Simulation summary

Crystal & Symmetry & Case & Theory & Lattice strain perpendicular to the (0001) planes [%] \\
\hline
trigonal ordered In$_{0.75}$Ga$_{0.25}$Se$_{0.5}$S$_{0.5}$ & P3m1, #156 & under biaxial strain of -1.2% in the (0001) plane & PBE+D3(BJ) & 0.733 \\
hexagonal LaPt$_{2}$B & P6$_{2}$22, #180 & under biaxial strain of +3% in the (0001) plane & PBE & -4.247 \\
trigonal ordered W$_{0.5}$Mo$_{0.5}$Se$_{0.5}$Te$_{1.5}$ & P3m1, #156 & under biaxial strain of -1.6% in the (0001) plane & rev-vdW-DF2 & 0.779 \\
trigonal CaMg$_{2}$Sb$_{2}$ & P$\bar{3}$m1, #164 & under biaxial strain of +1.5% in the (0001) plane & PBEsol & -1.005 \\
trigonal ordered K$_{0.5}$Rb$_{0.5}$AlGeO$_{4}$ & P3, #143 & under biaxial strain of +3% in the (0001) plane & PBE & -1.019 \\
trigonal GaBN$_{2}$ & P3m1, #156 & under biaxial strain of +1.6% in the (0001) plane & r2SCAN & -0.477 \\
AgAlSSe & R3m & +1.5% biaxial strain in the (0001) plane & PBE & -1.264 \\
trigonal Ru$_{4}$Pt & P$\bar{3}$m1, #164 & under biaxial strain of -3% in the (0001) plane & r2SCAN & 2.128 \\